First-principles data

r2SCAN+rVV10 run on Mo(110) surface with a 1/2 ML (2×1) oxygen overlayer in threefold sites, N atom (in C4H10N; bonded to 2 C, and to 2 Mo of the surface) of reacted Hf(NEt2)4 (split into C12H30HfN3 (on O) and C4H10N (on Mo)), areal coverage of 0.55 per square nanometer (remark: other products may be lower) finished: shortest N–C bond length = 1.49 Å, max. N-C bond distance = 1.50 Å, distance from N to the nearest surface Mo atom = 2.15 Å, max. N-Mo bond length (adsorbate-substrate) = 2.26 Å, vertical offset Δz from the highest non-H atom of the pre-adsorption surface = 0.8 Å
r2SCAN+rVV10 run on pristine Cu(111), N atom (in C6H14N; bonded to 2 C, and to 2 Cu of the surface) of the adsorbed product of the step SiH3(NiPr2) → SiH3* + NiPr2*, areal coverage of 1.14 per square nanometer (remark: the product may have lower forms) finished: shortest N–C bond length = 1.48 Å, max. N-C bond distance = 1.49 Å, distance from N to the nearest surface Cu atom = 2.03 Å, max. N-Cu bond length (adsorbate-substrate) = 2.04 Å, vertical offset Δz from the highest non-H atom of the pre-adsorption surface = 1.8 Å
r2SCAN+rVV10 run on silicon (100) surface in the 2×1 reconstruction with one chlorine atom bonded to each dimer atom, N atom (in C6H18AlN3; bonded to 2 C and Al; one of 2 alike) of reacted Al(NMe2)3 (turned into C6H18AlClN3 (with Cl from the slab, on Si)), areal coverage of 0.85 per square nanometer (remark: other products may be lower) finished: shortest N–C bond length = 1.44 Å, max. N-C bond distance = 1.45 Å, bond distance R(N–Al) = 1.79 Å, vertical offset Δz from the highest non-H atom of the pre-adsorption surface = 2.3 Å
r2SCAN+rVV10 run on clean monoclinic ZrO2(-111) surface, N atom (bonded to 2 C and Si) of intact adsorbed SiH3(NiPr2), areal coverage of 0.75 per square nanometer finished: shortest N–C bond length = 1.49 Å, max. N-C bond distance = 1.50 Å, bond distance R(N–Si) = 1.76 Å, vertical offset Δz from the highest non-H atom of the pre-adsorption surface = 1.8 Å
r2SCAN+rVV10 run on bare Co(0001), N atom (in C2H5N; bonded to 2 C, and to 2 Co of the surface) of the adsorbed product of the step NMe2* → MeN=CH2* + H* (earlier: NMe2 is adsorbed alone), coverage 1.19 per nm² (remark: the product may have lower forms) finished: shortest N–C bond length = 1.39 Å, max. N-C bond distance = 1.46 Å, distance from N to the nearest surface Co atom = 1.95 Å, max. N-Co bond length (adsorbate-substrate) = 2.01 Å, vertical offset Δz from the highest non-H atom of the pre-adsorption surface = 1.7 Å